Simulation summary

Q: What does PBE give for NiCu [P-6m2] (remark: doubtful)?
A: The density of states within about 0.4 eV of the Fermi energy is 0.972 states/eV per atom and the spin polarisation of the electronic states near the Fermi level is -13.74 %.

Q: What does PBE give for TaSi [Fm-3m]?
A: The density of states within about 0.4 eV of the Fermi energy is 0.609 states/eV per atom.

Task: estimate the PBEsol result for a Cu_Ag center in Ta6AuAg [Pm-3] (sublattice concentration 1/4) (remark: doubtful).
Answer: density of states within about 0.4 eV of the Fermi energy 1.061 states/eV per atom

Q: What does LDA give for Mn substituting for Ni (next to 1 Bi, 2 In, 6 Ni and 2 Sb) in Ni6In2BiSb [Pmm2] (16.7% Mn)?
A: The density of states within about 0.4 eV of the Fermi energy is 0.746 states/eV per atom, the spin polarisation of the electronic states near the Fermi level is -13.63 %, the M_tot per cell is 2.891 μ_B and the largest local spin magnetic moment μ_spin is 2.335 μ_B.